DFT results

compound  symmetry  system  method  result
Pd2Ni4ZnCd5  I4/mmm  at 6 GPa  PET-OMAD-S (machine-learned potential)  lowest q = 0 optical phonon frequency ν<sub>opt</sub> (minus sign if imaginary) 82.20 1/cm
VIr<sub>3</sub>  Pm-3m  under 3 GPa pressure  PBEsol  lowest q = 0 optical phonon frequency ν<sub>opt</sub> (minus sign if imaginary) 126.7 1/cm
Ga<sub>4</sub>In<sub>2</sub>PSb<sub>5</sub>  P3m1  +1.2% isotropic strain within the (11-20) plane  PBEsol  lowest q = 0 optical phonon frequency ν<sub>opt</sub> (minus sign if imaginary) 25.66 1/cm
wolframite-type ScTaO4  P2/c  -2% uniaxial strain along [100]  r²SCAN+D3(BJ)  lowest q = 0 optical phonon frequency ν<sub>opt</sub> (minus sign if imaginary) 117.1 1/cm; one-third of the trace of the high-frequency dielectric tensor 4.666; directionally averaged long-wavelength refractive index 2.160
K<sub>2</sub>RbPS<sub>4</sub>  I-42m  -  SOGGA  lowest q = 0 optical phonon frequency ν<sub>opt</sub> (minus sign if imaginary) 34.79 1/cm; one-third of the trace of the high-frequency dielectric tensor 3.331; directionally averaged long-wavelength refractive index 1.825; refractive index difference n<sub>e</sub> − n<sub>o</sub> -0.009
NbSi<sub>2</sub>  Cmcm  -  PBEsol  lowest q = 0 optical phonon frequency ν<sub>opt</sub> (minus sign if imaginary) 110.9 1/cm
Ca2TlIO6  R3  -  LC-ωPBE  lowest q = 0 optical phonon frequency ν<sub>opt</sub> (minus sign if imaginary) 66.52 1/cm
w-BN  -  sheared by +2.25% between the [11-20] and [1-100] axes  r2SCAN  lowest q = 0 optical phonon frequency ν<sub>opt</sub> (minus sign if imaginary) 486.2 1/cm
D022 NbPd<sub>3</sub>  I4/mmm  sheared by +3.6% between the [110] and [001] axes  PBEsol  lowest q = 0 optical phonon frequency ν<sub>opt</sub> (minus sign if imaginary) 146.7 1/cm
Na<sub>3</sub>Au<sub>3</sub>H<sub>4</sub>F<sub>2</sub>  Cm  -  r2SCAN  lowest q = 0 optical phonon frequency ν<sub>opt</sub> (minus sign if imaginary) 20.18 1/cm; one-third of the trace of the high-frequency dielectric tensor 4.486; directionally averaged long-wavelength refractive index 2.118
Ga<sub>2</sub>Al<sub>2</sub>BP<sub>5</sub>  R3m  -  r2SCAN  lowest q = 0 optical phonon frequency ν<sub>opt</sub> (minus sign if imaginary) 62.44 1/cm
Li<sub>2</sub>CdSiSe<sub>2</sub>STe  Cm  +2.4% isotropic strain within the (001) plane  r2SCAN  lowest q = 0 optical phonon frequency ν<sub>opt</sub> (minus sign if imaginary) 55.46 1/cm; one-third of the trace of the high-frequency dielectric tensor 5.507; directionally averaged long-wavelength refractive index 2.347